HSE06 hybrid DFT gives Fr2 I4 Sn1 (space group I4/mmm, tetragonal) a calculated smallest valence-to-conduction band gap at the same k-point of 1.445 eV.
HSE06 hybrid DFT predicts that Mn$_\text{Sn}$ in hexagonal Ti$_{3}$Sn (doped with 25% manganese) (remark: doubtful: the cells may be in different spin or electronic states, so their differences needn't come from the stated change) has a density of electronic states g(E) within roughly 0.4 eV on either side of the Fermi level of 0.440 states/eV per atom.
DFT-LDA predicts that Sn substituting for Mg in MgTi3C (space group Pm-3m) (1 in 8) (remark: doubtful: it includes the strain energy of another functional's geometry) has a substitutional energy of -2.0 eV.
SCAN+rVV10 predicts that an Al1 B1 P2(100) slab (space group Pmn2$_{1}$, orthorhombic) (8.6 Å thick layer) has a valence band maximum below the vacuum level of 5.6 eV.
RS-DDH predicts that S$_\text{Br}$ in ordered CsCl$_{0.75}$Br$_{0.25}$ (space group Pm$\bar{3}$m, cubic) (substituted fraction x = 1/4) has a total magnetization of the cell of 1 μ_B and a highest spin moment of any atom of 0.508 μ_B.
MS1 predicts that a Cu1 Ga3 In1(100) slab (space group P2$_{1}$/m, monoclinic) (11.9 Å thick layer) has a density of electronic states g(E) within roughly 0.2 eV on either side of the Fermi level of 0.314 states/eV per atom.
HSE03 predicts that a Fe1 Ti2 V1(110) slab (space group P4/mmm, tetragonal) (4.1 Å thick layer) has a work function φ of 4.1 eV.
r2SCAN meta-GGA predicts that C5 Mo3 N1 Ta3 (space group P2, monoclinic) has a density of electronic states g(E) within roughly 0.4 eV on either side of the Fermi level of 0.476 states/eV per atom, a polycrystalline shear modulus in the Voigt-Reuss-Hill approximation of 205.8 GPa, a Hill-averaged Young's modulus of 513.3 GPa, a formation energy referenced to the Pmm2 phases of TaMoN$_{2}$ and TaMoC$_{2}$ of -47.9 meV per atom, a polycrystalline Poisson's ratio ν (Hill average) of 0.247 and an aggregate compressional wave velocity V$_{P}$ of 7.268 km s⁻¹.
r2SCAN meta-GGA gives a Ge2 Pt1(110) slab (space group Pnnm, orthorhombic) (8.5 Å thick layer) a density of electronic states g(E) within roughly 0.4 eV on either side of the Fermi level of 0.336 states/eV per atom.
WC gives a Cu2 Ni1 Sr1(10$\bar{1}$0) slab (space group R$\bar{3}$m, rhombohedral) (5.9 Å thick layer) a surface formation energy of 1.7 J/m2.
WC gives an Al1 Ca2 F8(100) slab (space group C2/m, monoclinic) (8.8 Å thick layer) (remark: doubtful: it includes the strain energy of another functional's geometry) a surface formation energy of 0.5 J/m2.
SOGGA11 predicts that Se$_\text{P}$ in O1 P2 S3 Sc6 (space group P$\bar{1}$, triclinic) (substituted fraction x = 1/6) has a density of electronic states g(E) within roughly 0.4 eV on either side of the Fermi level of 0.432 states/eV per atom.
PET-OMAD-S (machine-learned potential) predicts that Be1 Hg6 Mg1 S8 (space group F$\bar{4}$3m, cubic) has a polycrystalline shear modulus in the Voigt-Reuss-Hill approximation of 17.67 GPa, a Hill-averaged Young's modulus of 48.30 GPa, a max. Γ phonon freq. (computed cell) of 423.5 1/cm, a formation energy referenced to the P$\bar{4}$3m phases of BeHg$_{3}$S$_{4}$ and MgHg$_{3}$S$_{4}$ of 16.04 meV per atom, a polycrystalline Poisson's ratio ν (Hill average) of 0.367 and an aggregate compressional wave velocity V$_{P}$ of 3.548 km s⁻¹.
SevenNet-l3i5 (machine-learned potential) gives Se substituting for N (next to 4 Hf, 1 Nb and 1 Zr) in HfZr3NbN5 (space group I4mm) (1 in 25) a substitutional energy of 3.1 eV.
r2SCAN meta-GGA predicts that the (11-20) surface of VW2CN2 (space group P-6m2) (4.3 Å film) has a surface formation energy of 3.5 J/m2.
HSE06 hybrid DFT predicts that a Ni1 Y2 Zn1(110) slab (space group P4/mmm, tetragonal) (12.1 Å thick layer) (remark: doubtful: it includes the strain energy of another functional's geometry) has a surface formation energy of 1.2 J/m2.
optPBE-vdW predicts that Al substituting for B in SrGa2B2O7 (space group R32) (1 in 8) (remark: doubtful: it includes the strain energy of another functional's geometry) has a substitutional energy of 0.1 eV.
DFT (PBEsol) predicts that Ir2CoAl (space group P3m1) (remark: without LO-TO splitting) has a highest Γ-point phonon frequency of 370 1/cm.
HSE06 hybrid DFT predicts that the (110) surface of Fe3PtNi2 (space group P4/mmm) (7.3 Å film) (remark: doubtful: it includes the strain energy of another functional's geometry) has a surface formation energy of 2.1 J/m2.
r2SCAN+SOC predicts that Ag2 Au1 Ga1 La4 (space group R$\bar{3}$m, rhombohedral) has a volume of 27 Å³ per atom.
HSE06 hybrid DFT predicts that the (11-20) surface of RuCoNi2 (space group P-6m2) (7.6 Å film) has a calculated band gap of 0.0 eV.
PBEsol+U predicts that Er$_\text{Bi}$ in rhombohedral BiAlO$_{3}$ (space group R3c, rhombohedral) (substituted fraction x = 1/8) has a total magnetization of the cell of 3 μ_B and a highest spin moment of any atom of 2.964 μ_B.
DFT (PBEsol) predicts that neutral V$_\text{Pd}$ in La1 Pd3 S4 (space group Pm$\bar{3}$n, cubic) (32-atom simulation cell, with respect to the elemental phases) has an energy of formation of 0.9 eV.
r2SCAN meta-GGA gives Cd1 Cu2 Se3 Sn1 Te1 (space group P1, triclinic) a unit-cell parameter a of 5.951 angstrom, a b lattice parameter of 5.953 angstrom and a unit-cell parameter c of 7.187 angstrom.
DFT-LDA predicts that a Hf1 Pt1 Ru1 Si2(100) slab (space group I$\bar{4}$m2, tetragonal) (3.9 Å thick layer) has a calculated band gap of 0.0 eV.
r2SCAN meta-GGA gives neutral Cu$_\text{In}$ in Cu1 In3 La3 Pd2 (space group P31m, trigonal) (27-atom simulation cell, with respect to the elemental phases) an energy of formation of 1.4 eV.
HSE06 hybrid DFT gives Mo$_\text{Zr}$ (site 4 of 4) in ordered Zr$_{0.5}$Ti$_{0.5}$N (space group P4mm, tetragonal) (doped with 12.5% molybdenum) a density of electronic states g(E) within roughly 0.4 eV on either side of the Fermi level of 0.314 states/eV per atom.
mBEEF gives Cd1 Se4 Te1 Zn4 (space group C2, monoclinic) a calculated band gap of 1.3 eV.
PBEsol+D3(BJ) predicts that an As1 Ba1 F1 Hg1(100) slab (space group P4/nmm, tetragonal) (4.4 Å thick layer) has an electron affinity of 2.5 eV.
r2SCAN+D4 gives neutral V$_\text{O}$ in In1 O1 Sr3 (space group Pm$\bar{3}$m, cubic) (40-atom host supercell) a density of electronic states g(E) within roughly 0.4 eV on either side of the Fermi level of 0.662 states/eV per atom.
MACE-MPA-0+D3(BJ) (machine-learned potential) gives Br1 Cl1 H4 Hg2 N2 (space group Pmm2, orthorhombic) an E$_{form}$ of -0.5 eV atom⁻¹.
TM predicts that S$_\text{O}$ (next to 2 Ni and 1 Te) in Ni1 O4 Te1 (space group P2$_{1}$/c, monoclinic) (substituted fraction x = 1/24) has a total magnetization of the cell of 0.001 μ_B and a highest spin moment of any atom of 1.614 μ_B.